First-principles data

We ran r2SCAN+rVV10 on Zn-Hf co-doped wurtzite Al0.75Sc0.25N with 4.17% Zn and 4.17% Hf on the cation sites (stress-free, one quasi-random Al32Sc12Hf2Zn2N48 cell) (remark: this method missed its lab check) and found that its in-plane optical dielectric constant (perpendicular to c) is 4.99 and its electronic contribution-only relative permittivity ε_∞,33, 3 ∥ c is 5.23.
We ran DFT (r2SCAN) on wurtzite GaN with Gd on 33.3% of the cation sites ((0001) film at +2% biaxial strain, one quasi-random Ga32Gd16N48 cell) (remark: the same calculation in r2SCAN+rVV10 missed its lab check) and found that its in-plane optical dielectric constant (perpendicular to c) is 6.33 and its electronic contribution-only relative permittivity ε_∞,33, 3 ∥ c is 6.30.
We ran DFT (LDA) on Mg-W co-doped wurtzite AlN with 25% Mg and 8.33% W on the cation sites (stress-free, one quasi-random Al32Mg12W4N48 cell) (remark: the same calculation in r2SCAN+rVV10 missed its lab check; the gap is narrow, which makes responses unsure) and found that its in-plane optical dielectric constant (perpendicular to c) is 5.60 and its electronic contribution-only relative permittivity ε_∞,33, 3 ∥ c is 5.85.
When wurtzite GaN with Mg on 8.33% of the cation sites and Zr on 8.33% of the cation sites (stress-free, one quasi-random Ga40Mg4Zr4N48 cell) is calculated with hybrid DFT (HSE06) (remark: the same calculation in r2SCAN+rVV10 missed its lab check), the in-plane optical dielectric constant (perpendicular to c) is 5.25 and the electronic contribution-only relative permittivity ε_∞,33, 3 ∥ c is 5.41.
We ran r2SCAN+rVV10 on wurtzite GaN with Sc on 50% of the cation sites (stress-free, one quasi-random Ga24Sc24N48 cell) (remark: this method missed its lab check) and found that its in-plane optical dielectric constant (perpendicular to c) is 5.89 and its electronic contribution-only relative permittivity ε_∞,33, 3 ∥ c is 6.13.
When wurtzite AlN with Zn on 8.33% of the cation sites and Zr on 8.33% of the cation sites ((0001) film at 0% biaxial strain, one quasi-random Al40Zn4Zr4N48 cell) is calculated with r2SCAN+rVV10 (remark: this method missed its lab check), the in-plane optical dielectric constant (perpendicular to c) is 4.70 and the electronic contribution-only relative permittivity ε_∞,33, 3 ∥ c is 4.97.
We ran DFT (PBEsol) on Zn-Ti co-doped wurtzite GaN with 12.5% Zn and 12.5% Ti on the cation sites (stress-free, one quasi-random Ga36Zn6Ti6N48 cell) (remark: the same calculation in r2SCAN+rVV10 missed its lab check) and found that its in-plane optical dielectric constant (perpendicular to c) is 6.53 and its electronic contribution-only relative permittivity ε_∞,33, 3 ∥ c is 6.91.
We ran DFT (PBEsol) on Hf-substituted wurtzite Al0.75Sc0.25N (cation-site fraction 6.25%) with compensating cation vacancies (cation-site fraction 2.08%) (stress-free, one quasi-random Al32Sc12Hf3N48 cell) (remark: the same calculation in r2SCAN+rVV10 missed its lab check) and found that its in-plane optical dielectric constant (perpendicular to c) is 5.43 and its electronic contribution-only relative permittivity ε_∞,33, 3 ∥ c is 5.81.
We ran DFT (LDA) on wurtzite-type AlN with scandium substituted on 8.33% of the cation sites ((0001) film at +1% biaxial strain, one quasi-random Al44Sc4N48 cell) (remark: the same calculation in r2SCAN+rVV10 missed its lab check) and found that its in-plane optical dielectric constant (perpendicular to c) is 4.70 and its electronic contribution-only relative permittivity ε_∞,33, 3 ∥ c is 4.93.
When wurtzite-type Al0.83Sc0.17N with gadolinium substituted on 4.17% of the cation sites (stress-free, one quasi-random Al38Sc8Gd2N48 cell) is calculated with DFT (LDA) (remark: the same calculation in r2SCAN+rVV10 missed its lab check), the in-plane optical dielectric constant (perpendicular to c) is 5.13 and the electronic contribution-only relative permittivity ε_∞,33, 3 ∥ c is 5.31.
We ran DFT (PBEsol) on wurtzite-type ZnO with strontium substituted on 4.17% of the cation sites (stress-free, one quasi-random Zn46Sr2O48 cell) (remark: the same calculation in r2SCAN+rVV10 missed its lab check) and found that its in-plane optical dielectric constant (perpendicular to c) is 5.10 and its electronic contribution-only relative permittivity ε_∞,33, 3 ∥ c is 5.15.
When wurtzite-type Al0.83Sc0.17N with yttrium substituted on 16.7% of the cation sites (stress-free, one quasi-random Al32Sc8Y8N48 cell) is calculated with hybrid DFT (HSE06) (remark: the same calculation in r2SCAN+rVV10 missed its lab check), the in-plane optical dielectric constant (perpendicular to c) is 4.84 and the electronic contribution-only relative permittivity ε_∞,33, 3 ∥ c is 4.98.
When Zn-Ti co-doped wurtzite AlN with 8.33% Zn and 8.33% Ti on the cation sites ((0001) film at -3% biaxial strain, one quasi-random Al40Zn4Ti4N48 cell) is calculated with r2SCAN+rVV10 (remark: this method missed its lab check), the in-plane optical dielectric constant (perpendicular to c) is 4.66 and the electronic contribution-only relative permittivity ε_∞,33, 3 ∥ c is 5.10.
When Mg-Ti co-doped wurtzite AlN with 12.5% Mg and 12.5% Ti on the cation sites (stress-free, one quasi-random Al36Mg6Ti6N48 cell) is calculated with DFT (PBEsol) (remark: the same calculation in r2SCAN+rVV10 missed its lab check), the in-plane optical dielectric constant (perpendicular to c) is 5.20 and the electronic contribution-only relative permittivity ε_∞,33, 3 ∥ c is 5.62.
We ran hybrid DFT (HSE06) on Zn-Ta co-doped wurtzite AlN with 33.3% Zn and 16.7% Ta on the cation sites (stress-free, one quasi-random Al24Zn16Ta8N48 cell) (remark: the same calculation in r2SCAN+rVV10 missed its lab check) and found that its in-plane optical dielectric constant (perpendicular to c) is 5.17 and its electronic contribution-only relative permittivity ε_∞,33, 3 ∥ c is 5.52.
When Sr-Zr co-doped wurtzite AlN with 8.33% Sr and 8.33% Zr on the cation sites (stress-free, one quasi-random Al40Sr4Zr4N48 cell) is calculated with DFT (LDA) (remark: the same calculation in r2SCAN+rVV10 missed its lab check), the in-plane optical dielectric constant (perpendicular to c) is 5.16 and the electronic contribution-only relative permittivity ε_∞,33, 3 ∥ c is 5.39.
When wurtzite-type GaN with ytterbium substituted on 4.17% of the cation sites (stress-free, one quasi-random Ga46Yb2N48 cell) is calculated with DFT (PBEsol) (remark: the same calculation in r2SCAN+rVV10 missed its lab check), the in-plane optical dielectric constant (perpendicular to c) is 5.93 and the electronic contribution-only relative permittivity ε_∞,33, 3 ∥ c is 6.11.
We ran r2SCAN+rVV10 on wurtzite-type GaN with gadolinium substituted on 16.7% of the cation sites ((0001) film at +1% biaxial strain, one quasi-random Ga40Gd8N48 cell) (remark: this method missed its lab check) and found that its in-plane optical dielectric constant (perpendicular to c) is 5.95 and its electronic contribution-only relative permittivity ε_∞,33, 3 ∥ c is 5.99.
When wurtzite-type Al0.67Sc0.33N with boron substituted on 16.7% of the cation sites ((0001) film at -2% biaxial strain, one quasi-random Al24Sc16B8N48 cell) is calculated with DFT (LDA) (remark: the same calculation in r2SCAN+rVV10 missed its lab check), the in-plane optical dielectric constant (perpendicular to c) is 5.79 and the electronic contribution-only relative permittivity ε_∞,33, 3 ∥ c is 5.89.
When wurtzite-type GaN with gadolinium substituted on 8.33% of the cation sites ((0001) film at 0% biaxial strain, one quasi-random Ga44Gd4N48 cell) is calculated with DFT (r2SCAN) (remark: the same calculation in r2SCAN+rVV10 missed its lab check), the in-plane optical dielectric constant (perpendicular to c) is 5.64 and the electronic contribution-only relative permittivity ε_∞,33, 3 ∥ c is 5.78.
We ran DFT (LDA) on wz-GaN with Sc on 50% of all cation sites, added plane by plane to adjacent (0001) layers (stress-free, Ga24Sc24N48 cell) (remark: the same calculation in r2SCAN+rVV10 missed its lab check) and found that its in-plane optical dielectric constant (perpendicular to c) is 6.46 and its electronic contribution-only relative permittivity ε_∞,33, 3 ∥ c is 6.48.
When wurtzite-type GaN with scandium substituted on 8.33% of the cation sites ((0001) film at +1% biaxial strain, one quasi-random Ga44Sc4N48 cell) is calculated with DFT (PBEsol) (remark: the same calculation in r2SCAN+rVV10 missed its lab check), the in-plane optical dielectric constant (perpendicular to c) is 6.04 and the electronic contribution-only relative permittivity ε_∞,33, 3 ∥ c is 6.17.
We ran DFT (LDA) on Mg-Zr co-doped wurtzite AlN with 25% Mg and 25% Zr on the cation sites (stress-free, one quasi-random Al24Mg12Zr12N48 cell) (remark: the same calculation in r2SCAN+rVV10 missed its lab check) and found that its in-plane optical dielectric constant (perpendicular to c) is 5.68 and its electronic contribution-only relative permittivity ε_∞,33, 3 ∥ c is 6.02.
We ran DFT (r2SCAN) on wurtzite Ga0.75Sc0.25N with La on 4.17% of the cation sites (stress-free, one quasi-random Ga34Sc12La2N48 cell) (remark: the same calculation in r2SCAN+rVV10 missed its lab check) and found that its in-plane optical dielectric constant (perpendicular to c) is 5.87 and its electronic contribution-only relative permittivity ε_∞,33, 3 ∥ c is 5.96.
When AlN in the wurtzite structure ((0001) film at +1% biaxial strain) is calculated with DFT (r2SCAN) (remark: the same calculation in r2SCAN+rVV10 missed its lab check), the in-plane optical dielectric constant (perpendicular to c) is 4.20 and the electronic contribution-only relative permittivity ε_∞,33, 3 ∥ c is 4.37.
When Zn-Ge co-doped wurtzite AlN with 12.5% Zn and 12.5% Ge on the cation sites (stress-free, one quasi-random Al36Zn6Ge6N48 cell) is calculated with DFT (PBEsol) (remark: the same calculation in r2SCAN+rVV10 missed its lab check), the in-plane optical dielectric constant (perpendicular to c) is 4.97 and the electronic contribution-only relative permittivity ε_∞,33, 3 ∥ c is 5.23.
We ran DFT (PBEsol) on wurtzite GaN with Lu on 4.17% of the cation sites (stress-free, one quasi-random Ga46Lu2N48 cell) (remark: the same calculation in r2SCAN+rVV10 missed its lab check) and found that its in-plane optical dielectric constant (perpendicular to c) is 5.93 and its electronic contribution-only relative permittivity ε_∞,33, 3 ∥ c is 6.11.
We ran DFT (LDA) on wurtzite Al0.67Sc0.33N with Hf on 4.17% of the cation sites and C on 4.17% of the anion sites (stress-free, one quasi-random Al30Sc16Hf2C2N46 cell) (remark: the same calculation in r2SCAN+rVV10 missed its lab check) and found that its in-plane optical dielectric constant (perpendicular to c) is 5.68 and its electronic contribution-only relative permittivity ε_∞,33, 3 ∥ c is 6.13.
When Hf-substituted wurtzite AlN (cation-site fraction 6.25%) with compensating cation vacancies (cation-site fraction 2.08%) ((0001) film at -3% biaxial strain, one quasi-random Al44Hf3N48 cell) is calculated with DFT (LDA) (remark: the same calculation in r2SCAN+rVV10 missed its lab check), the in-plane optical dielectric constant (perpendicular to c) is 4.67 and the electronic contribution-only relative permittivity ε_∞,33, 3 ∥ c is 4.95.
We ran hybrid DFT (HSE06) on wurtzite-type GaN with dysprosium substituted on 16.7% of the cation sites (stress-free, one quasi-random Ga40Dy8N48 cell) (remark: the same calculation in r2SCAN+rVV10 missed its lab check) and found that its in-plane optical dielectric constant (perpendicular to c) is 5.42 and its electronic contribution-only relative permittivity ε_∞,33, 3 ∥ c is 5.52.
When Mg-Ta co-doped wurtzite AlN with 16.7% Mg and 8.33% Ta on the cation sites ((0001) film at -3% biaxial strain, one quasi-random Al36Mg8Ta4N48 cell) is calculated with r2SCAN+rVV10 (remark: this method missed its lab check), the in-plane optical dielectric constant (perpendicular to c) is 4.54 and the electronic contribution-only relative permittivity ε_∞,33, 3 ∥ c is 4.81.
We ran hybrid DFT (HSE06) on wurtzite Al0.75Sc0.25N in which Mg replaces 6.25% of the cations and 2.08% of the N sites are left vacant for charge compensation (stress-free, one quasi-random Al33Sc12Mg3N47 cell) (remark: the same calculation in r2SCAN+rVV10 missed its lab check) and found that its in-plane optical dielectric constant (perpendicular to c) is 4.63 and its electronic contribution-only relative permittivity ε_∞,33, 3 ∥ c is 4.85.